Calculated properties

PBEsol ΔSCF on r2SCAN geometries run on hexagonal La₂O₃, vacancy on the La sublattice (VLa), charge -3, atom: O with 3 La at 2.29 to 2.32 Å, 2.5 Å from the defect (remark: such values missed their lab check) finished: core-level O 1s binding-energy shift (relative to the same site in the perfect crystal) = -0.72 eV, core-level O 1s binding-energy shift (relative to the mean over O's sites in the perfect crystal) = -0.59 eV
r²SCAN run on [11̄00]-tilt symmetric grain boundary on (112̄9) in hcp-Ru (remark: this method missed its lab check) finished: grain boundary energy = 2.138 J/m², excess volume per area = 0.32 Å
harmonic transition-state theory on optB88-vdW//rev-vdW-DF2 run on loss of one H atom from adsorbed SiHCl₂ to the surface, forming SiCl₂* and H*, on Si-terminated MoSi₂(112) in the tetragonal phase (remark: the same calculation in rev-vdW-DF2 missed its lab check on barriers) finished: log10 of the forward rate constant in s⁻¹ (200 °C) = 5.6, log10 of the forward rate constant in s⁻¹ (300 °C) = 6.7, log10 of the forward rate constant in s⁻¹ (400 °C) = 7.5, log10 of the backward rate constant in s⁻¹ (300 °C, per site at unit coverages) = 5.4
r2SCAN+rVV10 on rescaled rev-vdW-DF2 geometries run on Cl in place of one Sc atom 2.6 Å below the Al/Sc-terminated Al3Sc(111) surface, Cl relaxes off the site (remark: the same calculation in rev-vdW-DF2 missed its lab check on pure metals) finished: substitution energy (Cl taken from gaseous HCl minus ½ H2, Sc returned to solid Sc) = 3.43 eV, segregation energy (from the like site 4.9 Å deep, negative if this site is favored) = -1.23 eV
r2SCAN-D4//ωB97X-D3(BJ) run on gas-phase ion-pair formation e⁻ + CH3C≡CH → C2H⁻ + CH3⁺ + e⁻, parent molecule: propyne (remark: not checked against measurements) finished: thermochemical threshold energy at 0 K = 12.47 eV
B2GP-PLYP-D3(BJ)//ωB97X-D3(BJ) run on gas-phase dissociative ionization e⁻ + AlMe(OH) → AlMe + OH⁺ + 2 e⁻ (remark: not checked against measurements) finished: thermochemical threshold energy at 0 K = 16.93 eV
PBEsol (partly with r2SCAN force constants) + T-matrix and Boltzmann transport run on beta-Ga₂O₃, substitutional Be impurity at the Ga site (BeGa), tetrahedrally coordinated Ga site, charge state -1, free-carrier scattering neglected, defect concentration 1 × 10²⁰ cm⁻³, directionally averaged (remark: the same calculation in r2SCAN missed its lab check on dopants that give free carriers; the change in the bonds probably reaches beyond the atoms calculated) finished: lattice thermal conductivity at 300 K (with only the defect's mass change) = 16.2 W/(m K)
r²SCAN run on amorphous InGaZnO_x (In/Ga/Zn molar ratio 1/1/2), Zn atom (bonded to 4 O at 1.94 to 1.99 Å), undefected host, quenched structure no. 2 (remark: such values missed their lab check; a learned potential made the glass) finished: quadrupole coupling C_Q of ⁶⁷Zn = 10.1 MHz, field-gradient asymmetry η = 0.80
ωB97M-V/SMD//B3LYP-D4 with 12 explicit outer waters and a learned potential's vibrations run on aqueous conversion of [Al(C4H5O6)(H2O)4]²⁺ (octahedral, singlet, ligand bound by 1 alcohol OH and 1 carboxyl O, protonated at alcohol O, carboxyl O and coordinated alcohol O) to [Al(C4H5O6)(H2O)5]²⁺ (octahedral, singlet, ligand bound by 1 carboxyl O, protonated at alcohol O ×2 and carboxyl O), balanced by liquid water; ligand, in any protonation state: L-tartrate (remark: not checked against measurements; unsure by about 10 kJ/mol) finished: standard Gibbs energy change at 25 °C = 5.0 kJ/mol
r²SCAN run on amorphous In-Ga-Zn oxide (In:Ga:Zn = 1:4:1), Zn atom (neighbours O at 1.92, 1.94, 2.03 and 2.40 Å; nearest metal Ga at 2.94 Å; 2.0 Å from the defect) at an O vacancy (charge +1; the missing O was bonded to 1 In, 2 Ga and 1 Zn; nearest metals Ga at 1.7 Å, Zn at 2.0 Å, Ga at 2.3 Å, In at 2.4 Å and Ga at 3.5 Å) (remark: not checked against measurements; a learned potential made the glass; the isotropic part lacks core polarization; this form is never the stable one in HSE06) finished: isotropic ⁶⁷Zn hyperfine coupling = 72.9 MHz, principal ⁶⁷Zn hyperfine value (smallest in size) = 64.7 MHz, principal ⁶⁷Zn hyperfine value (middle in size) = 65.8 MHz, principal ⁶⁷Zn hyperfine value (largest in size) = 88.3 MHz
r2SCAN+rVV10 run on P42/nmc tetragonal ZrO₂, La on 12.5% of cation sites, compensating O vacancies on 3.12% of O sites, film constrained in plane to the (001) net of the polar phase, biaxially strained by -2%, own lowest-energy orientation, alloy modeled by one Zr₂₈La₄O₆₂ SQS (remark: the tetragonal cell is distorted, and is tetragonal only on average) finished: mean Born effective charge of La = 4.26 e, mean Born effective charge of Zr = 5.41 e, mean Born effective charge of O = -2.72 e
r2SCAN+rVV10 run on (Al_Hf, V_O) defect pair at the 180° domain wall parallel to (010) in the polar orthorhombic Pca2₁ phase of HfO₂, with the tetragonal pattern reversed and the polar layers in register, which is locally Pbca, charge +1, defect at (0, 0, 0) and (0.25, -0.25, 0.25) of the non-polar parent's cell, 3-fold O site, one defect per 53 Å² of wall, wall moving with oxygen staying in its cation tetrahedron (remark: not checked against measurements; the top may be too high, as the path runs back on itself; uncorrected for its images' field, which can attract the wall) finished: barrier for the wall to step through the defect (easier direction) = 1.196 eV, barrier for the wall to step through the defect (harder direction) = 1.393 eV, highest overall climb for the wall to pass the defect (easier direction) = 2.124 eV, highest overall climb for the wall to pass the defect (harder direction) = 2.454 eV
ωB97M-V//ωB97X-D3(BJ) run on gas-phase reaction B(SiH₃)Cl₂⁻ → BCl₂⁻ + SiH₃ (remark: not checked against measurements) finished: dissociation energy at 0 K = 3.07 eV
r2SCAN+rVV10 run on ethanethiol adsorbed on clean MgO(100), non-dissociative adsorption, θ = 0.71 nm⁻² finished: shortest bond from adsorbate S to surface Mg = 2.89 Å, shortest hydrogen bond (S-H···O, from the adsorbate's H to the acceptor) = 1.93 Å, largest change in S-H bond length on adsorption = 0.030 Å
CCSD(T)//ωB97X-D3(BJ) run on gas-phase dissociative electron attachment e⁻ + SiMe2I2 → SiMe2I⁻ + I (remark: not checked against measurements) finished: thermochemical threshold energy at 0 K = 1.37 eV
scalar-relativistic r2SCAN run on an isolated pair of neutral Be and Sc atoms, lowest electronic state found finished: energy of the next electron configuration found above the lowest (1.2 Å apart) = 0.59 eV, energy of the next electron configuration found above the lowest (1.3 Å apart) = 0.64 eV, energy of the next electron configuration found above the lowest (1.4 Å apart) = 0.42 eV, energy of the next electron configuration found above the lowest (1.5 Å apart) = 0.15 eV, energy of the next electron configuration found above the lowest (1.6 Å apart) = 0.02 eV, energy of the next electron configuration found above the lowest (1.8 Å apart) = 0.25 eV
r2SCAN with semicore states run on amorphous ternary oxide containing gallium and zinc in a mole ratio of 1 to 1, O atom (bonded to 2 Ga and 2 Zn at 1.92 to 2.04 Å), undefected host, quenched structure no. 2 (remark: such values missed their lab check; a learned potential made the glass) finished: quadrupole coupling C_Q of ¹⁷O = 2.92 MHz
HSE run on 4H-CSi [No. 186], pair made of a vacancy on the Si sublattice and a substitutional N impurity at the C site (VSi–NC), 4H polytype, charge 0, spin 3/2, on the hexagonal site of C and the quasi-cubic site of Si, about Cs symmetry, nucleus: N with 3 Si at 1.78 Å, part of the defect, 3.47 Å from the atom with the most spin (remark: a state with opposed spins is lower; not HSE06's ground state) finished: net p spin on the atom (in its PAW sphere) = 0.029 electrons
DD-RSH-CAM run on CuAu-ordered GaAlAs2 [P-4m2], Ge on Al's site, an ordered alloy (remark: a lower state may be missing; a charge may not be stable; a further charge may be stable; this method missed its lab check) finished: lowest stable charge = -1 e
r2SCAN + Boltzmann transport with a constant relaxation time run on CuGe₄Zr₂ [No. 63], DFT-r2SCAN optimised structure, c0 < a0 < b0 (remark: this method missed its lab check on Hall coefficients for a constant mean free path; so anisotropic that a polycrystal's value can lie far from the mean) finished: ordinary weak-field Hall coefficient at 295 K (negative if electron-like) (field along a) = 10.8 ×10⁻¹⁰ m³/C, ordinary weak-field Hall coefficient at 295 K (negative if electron-like) (field along b) = 0.429 ×10⁻¹⁰ m³/C, ordinary weak-field Hall coefficient at 295 K (negative if electron-like) (field along c) = 11.2 ×10⁻¹⁰ m³/C, ordinary weak-field Hall coefficient at 295 K (negative if electron-like) (averaged over directions) = 7.48 ×10⁻¹⁰ m³/C
GGA-PBEsol run on Pca2₁ HfO₂ with 6.25% Co on cation sites, compensated by vacancies on 3.12% of O sites, stress-free, one SQS (Hf₃₀Co₂O₆₂), homogeneous switching, polar layers become spacers and spacers become polar (remark: not checked against measurements) finished: switching barrier = 69.1 meV per formula unit, energy of the reversed state relative to the start, with the dopants left in place = 42.3 meV per formula unit, spontaneous polarization (half the charge switched along c) = 48.3 μC/cm²
r2SCAN+rVV10 on r2SCAN geometries run on Cu [No. 225], brittle cleavage along a (111) sheet of Zr solutes occupying Cu lattice sites, 1 Zr per 4 primitive in-plane unit cells (planar density 4.52 × 10¹⁴ cm⁻²), electrically neutral cell, fracture plane between layers initially 2.06 Å apart (remark: not checked against measurements) finished: relaxed work of separation (both faces together) = 3.03 J/m²
ωB97M-V//ωB97X-D3(BJ) run on the gas-phase dissociation CrOCl3⁺ → CrOCl2⁺ + Cl (remark: not checked against measurements; unsure, as CCSD(T) disagrees; the double hybrid and the other functionals disagree) finished: dissociation energy at 0 K = 2.36 eV
ωB97M-V/SMD//B3LYP-D4 run on the second transition state in the aqueous cleavage of the Sn-O bond of Sn(OH)3-OIn(OH)2(H2O) (a cluster model of an oxide of In, Ga, Zn or Sn, such as IGZO or ITO) by H2O2 (keeping its O-O bond), 3 further explicit waters, etchant at 1 mol/L, a path on which the metal first binds the new group; at this point: H transfer finished: Sn-O Wiberg bond order (bond to the leaving group) = 0.40, intrinsic atomic orbital charge on the central Sn = 1.94 e, intrinsic atomic orbital charge on the leaving O = -0.87 e
r2SCAN with semicore states run on amorphous InGaZnO_x (In/Ga/Zn molar ratio 1/3/2), Ga atom (bonded to 4 O at 1.78 to 1.88 Å), undefected host, quenched structure no. 3 (remark: such values missed their lab check; a learned potential made the glass) finished: quadrupole coupling C_Q of ⁷¹Ga = -20.6 MHz
r2SCAN + a Boltzmann-Landauer line model run on polycrystalline fcc aluminum wire with 1 nm of insulating liner, trench twice as deep as wide, 295 K, diffuse walls, grain length a third of the conductor's width (remark: not checked against measurements; some of the line model's inputs missed their lab checks) finished: resistance per length (12 nm wide trench) = 760 Ω/μm
HSE run on a C dangling bond (backed by three C, a C on a Si site of the top layer) with P in place of the C near the interface of SiO2 on the polar faces of 4H-SiC (model 4), 1.1 Å into the 4H-SiC from interface 1, the Si face, (0001), of 4H-SiC against SiO2 (remark: one site in one model) finished: net spin moment (charge state +1) = 1 μB, length of the P atom's shortest bond, to C (charge state +1) = 1.8 Å, intrinsic atomic orbital (IAO) charge of the P atom (charge state +1) = 1.02 e, largest Hirshfeld spin of one atom, on P (charge state +1) = 0.54 μB
r²SCAN run on ~10 Å melt-quenched TaN barrier between hcp Ru(0001) contacts, best of 3 small samples by total energy, bottom/middle/top order, close-packed rows ∥ close-packed rows (remark: this method missed its lab check; a learned potential made the glass) finished: rigid work of separation (at the weakest rigid cut) = 4.64 J/m², relaxed work of separation (at the weakest rigid cut) = 3.25 J/m², rigid work of separation (between the lower Ru and the TaN) = 4.74 J/m², rigid work of separation (between the TaN and the upper Ru) = 5.67 J/m²
collision-limit rate theory on PBE0-D3(BJ)//ωB97X-D3(BJ) run on gas-phase ligand exchange between HfI₄ and BH₃ to form HfHI₃ and BH₂I (remark: not checked against measurements; no saddle was found, and the real rate may be far lower) finished: log10 of an upper bound on the rate constant in cm³ molecule⁻¹ s⁻¹ (100 °C, high-pressure limit) = -23.7, log10 of an upper bound on the rate constant in cm³ molecule⁻¹ s⁻¹ (200 °C, high-pressure limit) = -20.2, log10 of an upper bound on the rate constant in cm³ molecule⁻¹ s⁻¹ (300 °C, high-pressure limit) = -17.8, log10 of an upper bound on the rate constant in cm³ molecule⁻¹ s⁻¹ (400 °C, high-pressure limit) = -16.2
r²SCAN run on low-density a-InGaZnO₄ (ρ = 4.75 g/cm³), In atom (bonded to 5 O; 3.56 Å from the defect) at interstitial H (charge -1; as H on metal; nearest metals Ga at 1.6 Å, Zn at 2.4 Å, Ga at 3.3 Å, Zn at 3.4 Å and Zn at 3.5 Å) (remark: not checked against measurements; a learned potential made the glass; usually not the lowest form at this charge; without the cell's charged background, about 0.2 eV higher per unit of positive charge; with the core hole its sign may differ) finished: initial-state In 1s binding-energy shift (relative to its element's mean in the defect-free film) = -0.16 eV, initial-state In 1s binding-energy shift (relative to the same atom without the defect) = -0.07 eV
r2SCAN+rVV10 run on TiCl₄ on the fluorinated (111) surface of bixbyite In₂O₃ carrying 10.1 F atoms per nm², non-dissociative adsorption, θ = 0.56 nm⁻² (remark: distant slab atoms move, so it may depend on the cell's size; one of several forms of this termination; at best metastable, as a reacted form is lower in r2SCAN+rVV10; a bond of the surface opens) finished: deformation energy of the surface = 2.31 eV, deformation energy of the adsorbate = 2.00 eV, interaction energy of the deformed adsorbate and surface = -6.26 eV, nonlocal dispersion term of the adsorption energy = -0.55 eV, zero-point energy change on adsorption = 0.04 eV, highest harmonic wavenumber of the adsorbate = 589 cm-1
harmonic transition-state theory on RPBE//rev-vdW-DF2 run on elementary step *CH₃NCH → *CH₂NCH + *H on the Ni/Si-terminated (010) facet of NiSi in the cell setting with b < a < c finished: log10 of the forward rate constant in s⁻¹ (200 °C) = 3.6, log10 of the forward rate constant in s⁻¹ (300 °C) = 5.1, log10 of the forward rate constant in s⁻¹ (400 °C) = 6.1, log10 of the backward rate constant in s⁻¹ (300 °C, per site at unit coverages) = 7.9